formula; symmetry; system; method; remark; result
W26S53; P1, no. 1; -; r²SCAN+D4; -; magnetic moment per atom 0.00 μB per atom
BiCoGeO5; C2/c; -; r²SCAN+U+rVV10; -; "largest atom-resolved magnetic moment 2.89 Bohr magnetons; magnetization 0.00 T; energy change from FM to the most stable non-FM ordering -166 meV per magnetic atom"
NiIr2O5; Cm, no. 8; -; r²SCAN+U; -; "largest atom-resolved magnetic moment 1.65 Bohr magnetons; magnetization 0.00 T; magnitude of the spin polarization at the Fermi level 0.00 %; energy change from FM to the most stable non-FM ordering -85 meV per magnetic atom"
CuNiHfO4; P-1, no. 2; -; r²SCAN+U; -; atomic volume 10.5 Å³ per atom
InNbTe3; Pc, no. 7; -; r²SCAN+rVV10; -; "D_calc 6.61 g/cm3; energy above the lowest-energy combination of other phases 34 meV per atom; cohesive energy 3.86 eV/atom"
Au2Si3Bi; P-1; -; r²SCAN; -; enthalpy of formation 0.04 eV/atom
SrInAlO4; C2/c, no. 15; -; r²SCAN; -; enthalpy of formation -2.75 eV/atom
Sr3BiMnFeSb2O12; Cc, no. 9; -; r²SCAN; -; enthalpy of formation -2.17 eV/atom
YRhW3O12; R-3, no. 148; -; an optimally tuned hybrid (PBE-based, with a spin-orbit correction); -; calculated optimally tuned hybrid-functional separation between the lowest direct gap and the fundamental gap 0.02 eV
LaF2; I4/mmm, no. 139; -; r²SCAN; -; bulk modulus K 87 GPa
Zn2InCrS5; I4122, no. 98; -; r²SCAN+rVV10; -; magnetic moment per atom 0.00 μB per atom
CrVF7; P21/c, no. 14; -; r²SCAN+U+rVV10; -; atomic volume 11.7 Å³ per atom
Ca3Si4; P63/m, no. 176; (0001)-oriented surface; r²SCAN; -; IP 3.32 eV
Al2VSe4; P-3m1, no. 164; double counting: following, bands: r2scan, kelvin: 600; r²SCAN+DMFT at 600 K, paramagnetic; -; "paramagnetic DFT+DMFT gap 2.0 eV; largest dynamically screened local magnetic moment along a single axis in the paramagnetic phase (DMFT) 2.97 Bohr magnetons; highest DMFT-calculated instantaneous local moment along the quantization axis 3.09 Bohr magnetons"
AcScHfO5; Pbam, no. 55; -; r²SCAN; -; atomic volume 14.4 Å³ per atom
Na3TbHfO5; C2/m, no. 12; -; r²SCAN; -; enthalpy of formation -2.90 eV/atom
chalcopyrite LiInTe2; -; -; HSE; -; magnetic moment per atom 0.00 μB per atom
PAt3O4; R3; -; r²SCAN+rVV10; -; atomic volume 35.8 Å³ per atom
MgHfAl; P3, no. 143; -; r²SCAN; -; atomic volume 19.7 Å³ per atom
Be6In5Al7Si6N24; P1; (100) surface; r²SCAN; -; surface energy per unit area 2.04 J/m^2
TiIrF5; Amm2; -; r²SCAN+U; the magnetic order is undecided; magnetic moment per atom 0.02 μB per atom
Mn2Co3Si; Cmmm, no. 65; (132)-oriented surface; r²SCAN; -; work function φ 4.55 eV
LaYO3; Ibca, no. 73; (011)-oriented surface; r²SCAN; -; surface energy per unit area 1.05 J/m^2
Sn2Sb2O6(C2O4); C2/m; -; r²SCAN+U+rVV10; -; D_calc 4.62 g/cm3